Calculated properties

| Formula | Space group | Case | Theory | Remark | Mean electron mass [m_e] | observed |
|---|---|---|---|---|---|---|
| As2 Bi1 Ca4 Mg2 Sb1 | Cm | uniaxial [001] strain of -0.5% | r2SCAN meta-GGA | - | 0.33 | - |
| Mg1 Te8 Zn7 | I-42m | - | r2SCAN meta-GGA | - | 0.12 | - |
| CdSbO2F | P21/m | +2% uniaxial strain along [010] | HSE06+D3 | - | 1.96 | - |
| F1 H7 Lu8 O8 | R3m | at 20 GPa | r²SCAN+SOC | - | 0.85 | - |
| Ag2 Li1 Se4 Ta1 | P-42m | - | HSE06 hybrid DFT | - | 1.07 | - |
| Cs1 F1 Ge1 O3 Pb1 | P-6m2 | - | r2SCAN meta-GGA | doubtful | 0.87 | - |
| C6H6BIO2 | P-1 | - | rVV10 | - | 1.72 | - |
| Al2 As1 P1 | P1 | - | DFT (PBEsol) | - | 0.30 | - |
| C6H6O7 | P212121 | at 1 GPa | DFT-LDA | doubtful | 5.49 | - |
| Mg3Cd2Zn3O8 | Cm | at 12 GPa | DFT-LDA | - | 0.21 | - |
| Cu1 In2 Li1 S2 Se2 | C2 | - | HSE06 hybrid DFT | - | 0.19 | - |
| C6H13ClN2 | Cmc21 | at 3 GPa | rVV10 | doubtful: two programs disagree under rVV10 | 1.05 | - |
| C13H11Br2N2Sb | Cm | +2% biaxial strain in the (001) plane, other dimensions held | HSE06 hybrid DFT | doubtful | 3.46 | - |
| Cl6 Ir1 Mg1 Rb1 | P312 | - | LDA+SOC | - | 3.44 | - |
| Na2LaYSe4 | P2/m | - | r2SCAN meta-GGA | doubtful | 0.55 | - |
| B1 Se1 | R-3m | - | rev-vdW-DF2 | - | 0.32 | - |
| ScAg2InS4 | P2/m | - | r2SCAN meta-GGA | - | 0.36 | - |
| Be2 S1 Te3 Zn2 | R3m | - | DFT-LDA | - | 0.16 | - |
| C28H30O2S2 | P-1 | - | r²SCAN+D4 | doubtful: the cell isn't fully relaxed | 1.87 | - |
| SbGaS2Se | Cm | - | DFT-LDA | doubtful: it relaxed to a cell whose proportions differ from the given one's by over 8% | 0.78 | - |
| Ge1 La2 O7 Ti1 | Cmc21 | [001]–[100] shear strain: +4.5% | DFT (PBEsol) | doubtful | 2.27 | - |
| Cd4OTe3 | P3m1 | - | HSE06 hybrid DFT | - | 0.09 | - |
| InGaZnO4 | R3m | +1.5% biaxial strain in the (11-20) plane | GAM | - | 0.18 | unstrained InGaZnO4 (amorphous): electron mass = 0.34 m_e |
| Mg2TiO4 | Imma | -2.4% biaxial strain in the (010) plane, other dimensions held | DFT (PBEsol) | - | 1.63 | - |